Simulation summary

HfTiSi (10-10) (P-62m, no. 189), 6.0 Å thin film
functional: HSE
remark: doubtful: it includes the strain energy of another functional's geometry
γ_surf: 2.65 J m⁻²

Pb6Cd2SeTe7 (Pm, no. 6), neutral Te_Pb center (site 5 of 6), 32-atom simulation cell
functional: DD-RSH-CAM
calculated maximum bandgap in the neighbourhood of the Fermi energy: 0.696 eV
calculated E_LUMO − E_HOMO: 0.696 eV